Calculated properties

A Si dangling bond (backed by three Si, a centre of the Pb family) near the interface of SiO2/Si0.75Ge0.25(110) strained to Si (0.7 Å into the Si0.75Ge0.25 from interface 2, total charge 0, reaction: Si• + H2O → Si-OH + H) was studied in DFT (r2SCAN) (remark: one path at one site in one model; the bonds that change differ from those named; the released atom ends up bonded, not free; not checked against measurements), where its energy of the transition state relative to the neutral dangling bond alone and H2O in the gas equals 1.03 eV. The reaction Si-C + CH3OH → Si-OCH3 + H-C of one molecule with one Si-C bond in SiOCN glass (H atomic fraction 11%, model stoichiometry Si40O40N18C10H14) (lowest among the bonds of this kind examined) was studied in PBE0-D3(BJ) on r2SCAN+rVV10 geometries (remark: the same calculation in r2SCAN+rVV10 missed its lab check on reaction energies; the glass is a bond-switching model), where its reaction energy (from the free gas and the empty glass, negative if favourable) equals -3.30 eV. Within rev-vdW-DF2, Fe_3 cluster on monolayer WS2 (no reaction with the surface) (remark: the same calculation in r2SCAN+rVV10 missed its lab check; rests on an intact structure that is metastable against reacting with the surface; the flat form isn't level) is found to have an energy of the heaped or upright form less the flat-lying form of 0.02 eV. the gas-phase oxidative addition Ru(Me-amd)2(CO) + N2H4 → Ru(Me-amd)2(NH2)2(CO) (Me-amd: N,N'-dimethylacetamidinate) was studied in PBE0-D3(BJ)//ωB97X-D3(BJ) (remark: the same calculation in ωB97M-V missed its lab check on activation energies; spin-contaminated), where its activation enthalpy at 298 K (from separated reactants, singlet path) equals 152.9 kJ/mol. Within DFT (PBEsol), the band of the O-H stretch of hydrogen-bonded OH bonded to Si (one mode per cell) at the reacting site before the step O-MoOCl3* + H2O → O-MoOCl2(OH)* + HCl (earlier: MoOCl4 binds at O-H and loses Cl as HCl) on α-cristobalite SiO2(101) with 4.9 single silanols per nm² (1.6 nm² cell) (remark: such values missed their lab check in r2SCAN+rVV10) is found to have a harmonic wavenumber of 3431 cm-1. Within harmonic transition-state theory on optB88-vdW//rev-vdW-DF2, the reaction CH2CCHC* → CH2CCC* + H* on Co/Si-terminated CoSi2(110) (remark: the same calculation in rev-vdW-DF2 missed its lab check on barriers) is found to have a log10 of the forward rate constant in s⁻¹ (200 °C) of 3.4, a log10 of the forward rate constant in s⁻¹ (300 °C) of 5.2, a log10 of the forward rate constant in s⁻¹ (400 °C) of 6.4 and a log10 of the backward rate constant in s⁻¹ (300 °C, per site at unit coverages) of 8.7. Within G0W0@ωB97X-D3(BJ)//ωB97X-D3(BJ), gaseous WSF (name: fluorosulfidotungsten) (remark: not checked against measurements) is found to have a binding energy of occupied level 7 (counted from the highest, with levels of like energy grouped) of 11.4 eV, a binding energy of occupied level 8 (counted from the highest, with levels of like energy grouped) of 15.3 eV, a binding energy of occupied level 9 (counted from the highest, with levels of like energy grouped) of 16.2 eV, a binding energy of occupied level 10 (counted from the highest, with levels of like energy grouped) of 20.8 eV and a binding energy of occupied level 11 (counted from the highest, with levels of like energy grouped) of 36.0 eV. CH2OH_ad on the ruthenium (0001) facet already bearing Cp ligands at a surface density of 1.9 nm⁻² (supercell area of 1.59 nm²) was studied in r2SCAN+rVV10//rev-vdW-DF2 (remark: the same calculation in rev-vdW-DF2 missed its lab check on clean surfaces; the clean surface's cell may differ in width), where its change in adsorption energy from the clean surface (positive if weaker) equals 0.19 eV.